| Formula | Space group | Theory | Lead of the best altermagnetic order over the best other [meV per magnetic atom] |
|---|---|---|---|
| wurtzite cobalt(II) oxide | P6$_{3}$mc, hexagonal | r²SCAN+U+rVV10 | -35.8 |
| monoclinic CuMnTeO$_{6}$ | Pc, monoclinic | r²SCAN+U | -4.9 |
| orthorhombic ZrCoSi | Pnma, orthorhombic | r2SCAN meta-GGA | -1.5 |
| tetragonal Fe$_{8}$Ga | I4/mmm, tetragonal | r2SCAN meta-GGA | -298.1 |
| ζ-dimanganese nitride | - | r2SCAN meta-GGA | -35.7 |
| cubic GeV$_{4}$S$_{8}$ | - | r2SCAN meta-GGA | -9.8 |
| Ce8Gd2O19 | P-4m2 | r²SCAN+U | -1.4 |
| manganese titanate-II | - | r²SCAN+U | 1.1 |